Calculated properties

DFT-r2SCAN gives Co6MgP4 [P-6m2, No. 187] (remark: the magnetic order is undecided) a maximum magnetic moment on an individual atom of 0.49 Bohr magnetons, a magnetic polarization J of 0.19 T, an unsigned degree of spin polarisation at EF of 27 % and an E(lowest non-FM order) − E(FM) of 3 meV per magnetic atom.
r2SCAN+rVV10 predicts that FeGeS2 [P-1, No. 2] has a ρ_calc of 4.99 g/cc, a formation energy ΔEcp relative to the most competing phases of 128 meV atom⁻¹, an E_coh per atom of 4.09 eV per atom and a density of states at the Fermi level of 0.17 per eV per atom.
DFT-r2SCAN predicts that VN (vanadium nitride) [R-3m, No. 166] has a G of 258.6 GPa and a modulus of elasticity of 619 GPa. In the lab, VN (Fm-3m) shows a shear modulus of 159 GPa (isotropic average). In the lab, VN (NaCl type, Fm-3m) shows a Young's modulus of 357 GPa.
DFT-r2SCAN predicts that YVCo3 [P3m1] has a volume per atom of 14 Å^3/atom.